Compound, Space group, Case, Method, Remark, Surface energy per unit area [J m⁻²]
trigonal MgAg₆Al₂ (011̄2), No. 164, -, r2SCAN, -, 0.81
RbBa2VO5, I4/mcm, (112) surface, r2SCAN, -, 0.56
monoclinic HfTi₂Ni₂ (201̄), No. 12, nonmagnetic calculation, r2SCAN, -, 1.92
trigonal CaLa₃Ni₄ (0001), No. 156, -, r2SCAN, -, 0.42
monoclinic Ac₂MgTiS₆ (100), No. 14, -, r²SCAN+rVV10, -, 0.81
hexagonal La₃CuSiTe₇ (101̄2), No. 173, -, r2SCAN, perhaps lowered by a distortion, 0.48
Re3CoSi4, R3, "(11-20) surface, no spin", r2SCAN, -, 2.35
Si5C5H2, P3m1, (01-13) surface, r²SCAN+rVV10, may be polar, 2.45
rhombohedral KYTe₂ (0001), No. 166, -, r²SCAN+rVV10, -, 0.52
Li4Sr4Sb3As, Pmn21, (111) surface, r²SCAN+rVV10, -, 0.83
trigonal Ta₆CN₂ (21̄1̄2), No. 162, -, PBEsol, -, 3.28
trigonal Tl₂WO₆ (112̄1), No. 150, -, r2SCAN, -, 0.68
tetragonal MnAlSi (110), No. 129, -, r2SCAN, -, 1.63
tetragonal Ni(BF₄)F (101), No. 82, -, r²SCAN+U+rVV10, -, 0.42
rhombohedral Al₁₅WO₂₄ (101̄1), No. 155, -, r2SCAN, -, 2.23
trigonal LaO (0001), No. 164, -, r²SCAN+rVV10, -, 0.90
Pt3CuSn4, P-3m1, (10-11) surface, r2SCAN, -, 1.08
orthorhombic In₁₆SnSe₇S₁₆ (111), No. 35, -, r2SCAN, perhaps lowered by a distortion, 0.35
tetragonal Mn₅Pt₆Sb₅ (312), No. 82, -, r2SCAN, -, 0.97
tetragonal LaRuPtSi₂ (104), No. 129, -, r2SCAN, -, 1.60
monoclinic RbHf₂S₄ (001), No. 11, -, r2SCAN, -, 0.29
tetragonal Ag₂PbBeS₄ (103), No. 82, -, r²SCAN+rVV10, may be polar, 0.59
orthorhombic Zr₃WRe₅ (401), No. 63, -, r2SCAN, -, 3.13
Ca23HgSb8(BO3)8, P-6m2, (0001) surface, r2SCAN, may be polar, 0.93